Computed values

monoclinic HfO2 (space group P21/c), Lu on Hf's site next to Lu on Hf's site, net spin 0 μB at charge 0 and 1 μB at charge -1, in a metastable form at charge -1; hybrid DFT (HSE06) (remark: one charge is never the lowest (negative U); one vibration describes it poorly; from an extrapolated curve; such values missed their lab check); Huang–Rhys factor on the q = 0 potential energy surface, starting from the q = -1 structure: 45